Simulation summary

When the product complex of the gas-phase ligand exchange SiHCl3 + AlH(CH3)2 → SiH2Cl2 + Al(CH3)2Cl (singlet) is calculated with ωB97X-D3(BJ), the Al-Cl distance (bond that the reaction forms) is 2.15 Å and the Al-Cl Mayer bond order (bond that the reaction forms) is 0.99.
We ran PBE0-D3(BJ)//ωB97X-D3(BJ) on gaseous SnEtCl2 (name: dichloro(ethyl)tin) (remark: not checked against measurements) and found that its vertical ionization energy is 8.49 eV, its adiabatic ionization energy is 7.66 eV, its vertical electron affinity is 2.32 eV, its adiabatic electron affinity is 2.94 eV and its anion vertical detachment energy is 3.30 eV.
When the gas-phase reaction Ir(CH2CHCH2)(CO)3 + CH3OH → Ir(CH3O)(CO)3 + CH3CHCH2 is calculated with ωB97M-V//ωB97X-D3(BJ) (remark: this method missed its lab check on activation energies), the activation enthalpy at 298 K (from separated reactants, singlet path) is 83.3 kJ/mol.
When monoclinic (P21/c) ZrO2 with Sr on 3.12% of the cation sites and compensating vacancies on 1.56% of the O sites (clamped to the polar phase's (001) plane at 0% biaxial strain, in its own lowest orientation, one quasi-random Zr31SrO63 cell) is calculated with HSE06 on r2SCAN+rVV10 geometries (remark: not checked against measurements), the energy relative to the polar Pca21 film is -41.2 meV per formula unit.
We ran rev-vdW-DF2//r2SCAN+rVV10 on H2 adsorbed on amorphous Al2O3 with 7.2 OH per nm², carrying the product of MoCl5 → MoCl4* + Cl* (with one of the surface's O pulled off it and onto the Mo in the product's settled form, so that the unit has no bond to the surface) (1.11 nm² cell) (remark: not checked against measurements; one patch of a glass that a learned potential made; the precursor's own reaction is doubtful; the slab has a lower form) and found that its molecular adsorption energy (negative if bound) is -0.06 eV.
When the oxygen vacancy next to interstitial hydrogen in orthorhombic Si2N2O [#36] (charge -1, C1 symmetry, local vibrational mode: the 2nd highest of 2, in a phonon gap) is calculated with RPBE at r2SCAN's lattice (remark: its lab check passed, but had no case like this), the harmonic wavenumber is 808 cm-1.
When RhCl(CO)2 on NH/Rh(111) at a precoverage of 4.0 NH/nm² (1.01 nm² cell) is calculated with RPBE//rev-vdW-DF2 (remark: the same calculation in rev-vdW-DF2 missed its lab check on clean surfaces), the adsorption energy (negative if bound) is -1.71 eV and the change in adsorption energy from the clean surface (positive if weaker) is 0.21 eV.
When ruthenium at a substitutional site in cubic W [#229] is calculated with RPBE on r2SCAN geometries (remark: not checked against measurements), the solution energy (against bulk Ru) is 0.81 eV.
When a freestanding 0.99 nm thick membrane with (110) surface orientation, made of tetragonal CuAl2 [#140] (9 atomic layers, both faces Al-terminated and cut 1.35 Å above the next Al layer, with 4.9 F atoms/nm² adsorbed in an ordered layer on the top face, 300 K, current along [1-1-1]) is calculated with RPBE on rescaled r2SCAN geometries (remark: not checked against measurements), the ballistic conductance per width (Fermi level shifted by -0.2 eV) is 7.86 G₀/nm, the ballistic conductance per width (Fermi level shifted by -0.1 eV) is 7.84 G₀/nm, the ballistic conductance per width (Fermi level shifted by +0.1 eV) is 7.22 G₀/nm and the ballistic conductance per width (Fermi level shifted by +0.2 eV) is 6.94 G₀/nm.
When the isolated neutral F–Os diatomic system (lowest electronic state found, relative to the separate atoms) is calculated with scalar-relativistic MP2 (remark: not checked against measurements), the interaction energy (0.25 Å apart) is 6545.5 eV, the interaction energy (0.3 Å apart) is 4216.0 eV, the interaction energy (0.6 Å apart) is 537.9 eV and the interaction energy (0.7 Å apart) is 295.8 eV.
We ran r2SCAN+rVV10+SOC on a vacancy of S beside a vacancy of S in the same plane in free-standing monolayer GeS (puckered) (remark: the same atoms are lower as another defect; such values missed their lab check) and found that its transition level above valence band (+1/0) is 0.51 eV, its transition level below conduction band (+1/0) is 1.45 eV, its transition level relative to the vacuum level (+1/0) is -4.83 eV, its transition level above valence band (0/-1) is 1.55 eV, its transition level below conduction band (0/-1) is 0.41 eV and its transition level relative to the vacuum level (0/-1) is -3.79 eV.
We ran ωB97M-V//r2SCAN+rVV10 on the reaction Al(HCOO)* + F* + HCOOH(g) → Al(HCOO)2* + HF(g) at the added Al atom (originally bonded to 5 F) on (01-12) face of α-AlF3 after addition of one AlF3 formula unit (1.92 nm² cell) (remark: not checked against measurements; a state may be metastable) and found that its reaction energy of the ligand's uptake is -0.88 eV.
When the etch step (*Ge)SiCl3 + HCl(g) → *GeH + SiCl4(g) (HCl breaking the last Si-Ge back bond; once the site has reacted with 2 HCl) on (100) surface of Si0.5Ge0.5 in the 2×1 reconstruction with one Cl at each end of every dimer (at the Si that starts bonded to Cl at 2.03, Cl at 2.03, Cl at 2.04 and Ge at 2.43 Å, whose 2.43 Å bond breaks, 1.22 nm² cell) is calculated with HSE06-D3(BJ)//r2SCAN+rVV10 (remark: includes the strain of a crowded layer; its k-points omit Γ, so the gap may be too wide; one random arrangement of the alloy), the calculated gap of the thin slab with its surface states (before the step) is 2.01 eV, the highest occupied level of the slab (before the step, relative to vacuum) is -6.57 eV and the lowest unoccupied level of the slab (before the step, relative to vacuum) is -4.56 eV.
When the reaction RuCpEt(CO)2 → Ru(C5H5)Et(CO)* + CO (RuCpEt(CO)2 = dicarbonyl(cyclopentadienyl)(ethyl)ruthenium) at a full inhibitor layer of acetylacetone (enol) (bound by Hacac + NH2* → C5H7O2* + NH3; 3.4 per nm²) on NH2/NH-terminated amorphous Si3N4 (4.3 NH2/nm², 4.3 NH/nm²) (1.16 nm² cell) is calculated with rev-vdW-DF2//r2SCAN+rVV10 (remark: not checked against measurements; a structure isn't fully relaxed; from a constrained structure, not a true saddle; its edge-sharing tetrahedra may be unusually reactive; one patch of a glass that a learned potential made; the slab has a lower form), the transition-state energy (relative to the separated reactants) is 7.13 eV, the activation barrier (from the adsorbed state) is 7.72 eV and the shift of the transition-state energy by the inhibitor (inhibited less uninhibited surface, each at its best site) is 5.68 eV.
When the gas-phase reaction SeCl → Se + Cl is calculated with PBE0-D3(BJ), the bond dissociation enthalpy at 298 K is 273.9 kJ/mol and the reaction entropy at 298 K and 1 bar is 97 J/(mol K).
We ran HSE06 on aluminum at a substitutional site next to arsenic at a substitutional site in cubic C [#227] (in its lowest form at each charge) (remark: the pair may not be bound) and found that its lowest principal value of the elastic dipole (positive if it expands the crystal) (charge 0) is 46.7 eV, its middle principal value of the elastic dipole (positive if it expands the crystal) (charge 0) is 64.7 eV and its highest principal value of the elastic dipole (positive if it expands the crystal) (charge 0) is 64.7 eV.